According to HSE06@PBE, willemite-II Si3N4 in I-43d (-4.5% biaxial strain in the (110) plane) has a computed band gap of 5.12 eV. As measured, unstrained Si3N4 (amorphous) has a band gap of 5.0 eV (stoichiometric).
At the r2SCAN level, InAu3O2 in #51 shows an energy of formation of -0.13 eV per atom.
According to LDA, Zr4CN3 in Cmmm (+2% uniaxial strain along [001], other dimensions held) has a density of states within about 0.2 eV of the Fermi level of 0.280 states/eV per atom, an energy relative to the unstrained cell of 6.995 meV/atom and a uniaxial stress, positive in tension of 9.438 GPa.
At the optB88-vdW level, NbWS3Se in #12 (under biaxial strain of +1.5% in the (100) plane, other dimensions fixed) (remark: doubtful) shows a density of states within about 0.4 eV of the Fermi level of 0.461 states/eV per atom.